Calculated properties

According to r2SCAN+rVV10, a single Rh atom adsorbed at the B step edge (triangular microfacet) of Ir(111) (remark: the program warned about an electronic state) has a nearest-neighbor Ir distance at the step foot of 2.53 Å, a Bader charge at the foot of the step of 0.08 e and an unsigned Hirshfeld atomic spin moment at the foot of the step of 0.00 Bohr magnetons.